Formula  System  Theory  Remark  Threshold recoil energy [eV]  E$_{th}$(recoil)/E$_{removal}$(frozen atoms)
(2×1)-O phase on W(110), with half a monolayer of O in threefold hollow sites  recoil ejection of O from the surface, O on top of the slab, bound to the surface by 3 O-W bonds, kicked 50° off the outward normal along a random unobstructed azimuth, 1.13 nm² lateral cell, 0 K  r2SCAN molecular dynamics  this method missed its lab check on differences between elements' cohesive energies  8.74  1.18
H-passivated Si(110) (initially one H per top-layer Si) with HF added at a coverage of 3.2 nm⁻²  recoil ejection of H from the surface, T = 0 K, cell area A = 1.25 nm², outward recoil ⊥ surface, H bound to 1 surface Si, height −0.03 Å relative to the topmost atom  r2SCAN molecular dynamics  this method missed its lab check on differences between elements' cohesive energies  4.25  1.10